Simulation summary

Calculations on interstitial H near the interface of SiO2 on Si(110) (2.2 Å into the Si from interface 1, bonded to 2 Si at charge +1, bonded to 1 Si at charge -1) with TASK (remark: one site in one model; the same calculation in HSE06 missed its lab check) yield an energy of the +1/-1 charge transition level above the valence-band maximum of silicon of 0.79 eV.